PbLiF<sub>3</sub> (space group Pm-3m) | HSE06 | calculated band gap 5.27 eV
AuRbCl<sub>2</sub> (space group P4/mmm) | r2SCAN+rVV10 | formation energy -1.27 eV per atom
NaMg2PCl2 (space group R-3m) | r2SCAN+rVV10 | density 2.08 g/cm³ | cohesive energy 3.41 eV/atom
YMn4Th3N8 (space group P4/mmm) | r²SCAN | volume 12.8 Å³ per atom